First-principles data

At the r2SCAN+rVV10 level, the reaction MoOCl4 → MoCl4* + O* on Ru(10$\bar{1}$0) (clean surface) (0.92 nm² supercell) (remark: not checked against measurements; r2SCAN+rVV10's magnetism here may be an artefact) shows an adsorbed-product state energy with respect to the isolated reactants (with annealing of the surface) of -6.88 eV.
According to ωB97M-V//r2SCAN+rVV10, the reaction Hf(NMe2)4 → HfC8H24N4(H)* (in which the surface's O-H bond parts, with what it took from the surface in brackets; Hf(NMe2)4 = tetrakis(dimethylamido)hafnium) on amino-functionalized HfO$_2$(001) (monoclinic phase, μ-NH$_2$ coverage 3.8/nm², μ-OH coverage 3.8/nm²) (1.06 nm² supercell) (remark: r2SCAN+rVV10 missed its lab check on barriers; crowded by its periodic images; the slab has a lower form) has an activation barrier from the adsorbed state of 0.42 eV and a ΔE$_{TS}$ (vs. separated reactants) of -1.44 eV.
According to optB88-vdW//r2SCAN+rVV10, the reaction Hf(MeCp)2Me(OMe) → C14H19HfO* + H* (by C-H scission; Hf(MeCp)2Me(OMe) = methoxo(methyl)bis(methylcyclopentadienyl)hafnium) on bare (001) face of TiSi$_2$ in the C54 structure (Strukturbericht notation) (1.57 nm² supercell) (remark: r2SCAN+rVV10 missed its lab check on barriers; a lower, reacted state exists; the saddle may be that of another motion; the slab has a lower form) has an activation barrier from the adsorbed state of 0.24 eV.
At the transition-state theory on optB88-vdW//r2SCAN+rVV10 level, the reaction O-H* + HfCl4 → O-HfCl3* + HCl at a full inhibitor layer of butanethiol (bound by BuSH + OH* → C4H9S* + H2O; 3.8 per nm²), less one molecule per cell, on disordered RuO$_2$ layer on Ru(0001), with 3.8 OH per nm² (a model of ruthenium's native oxide) (A = 1.57 nm², P = 10 Pa) (remark: not checked against measurements; its electronic state is in doubt; one patch of a glass that a learned potential made; the reference layer relaxed to a lower form; with estimated vibrations) shows a base-10 logarithm of the per-site net rate in s⁻¹ at 150 °C, assuming no competing reactions of 1.5, a base-10 logarithm of the per-site net rate in s⁻¹ at 250 °C, assuming no competing reactions of 3.2 and a base-10 logarithm of the per-site net rate in s⁻¹ at 350 °C, assuming no competing reactions of 2.7.